Calculated properties

Calculations on the reaction Al-N + H2O → Al-OH + H-N of one molecule with one Al-N bond in Al<sub>3</sub>O<sub>3</sub>N (amorphous) (one site selected for low TS energy, d(Al–N) = 1.87 Å, attacked Al with 2 O and 2 N neighbors, leaving N with 4 Al, ∠Al–N–Al = 82°, 110°, 156° from the attacked bond) with transition-state theory on r2SCAN+rVV10 (remark: not checked against measurements; a learned potential made the glass; other bonds change too; the search is unsure in glasses with a metal; no tunnelling or back reaction) yield a log₁₀ of the elementary-step rate constant in s⁻¹ once the molecule has reached the bond, at 400 °C of 10.4, a base-10 logarithm of the per-bond reaction rate in s⁻¹ under equilibrium with the gas phase (p = 1 bar, T = 400 °C) of 2.6, a log₁₀ of the elementary-step rate constant in s⁻¹ once the molecule has reached the bond, at 900 °C of 11.6 and a base-10 logarithm of the per-bond reaction rate in s⁻¹ under equilibrium with the gas phase (p = 1 bar, T = 900 °C) of 3.6.